Simulation summary

compound; symmetry; functional; remark; heat of formation [eV per atom]
Pb4SnSSe4; C2/m; MS-PBEl; doubtful: it includes the strain energy of another functional's geometry; -0.45
MnCo4Pd; P2/m; r²SCAN; -; -0.03